DFT results

| formula | space group | system | theory | remark | result |
|---|---|---|---|---|---|
| ordered AlP0.25As0.5Sb0.25 | P-42m, no. 111 | - | DFT-PBEsol | - | calculated largest spacing between adjacent energy levels near the Fermi level 0.543 eV; calculated gap between the highest occupied and lowest unoccupied levels 0.543 eV |
| CrO2 | - | thin (001)-oriented layer, approximately 7 Å thick | DFT-PBE | - | ionization potential 6.28 eV |
| marcasite-type RuP2 | Pnnm, no. 58 | Ge replacing P, Ge doping level: 25% | r2SCAN+rVV10 | - | calculated gap between the highest occupied and lowest unoccupied levels 0.000 eV |
| Cs5AgSeS2 | Cm, no. 8 | - | DFT-PBEsol | doubtful: it includes the strain energy of another functional's geometry | formation energy referenced to the P31m phases of Cs5AgSe3 and Cs5AgS3 -1.000 meV/atom |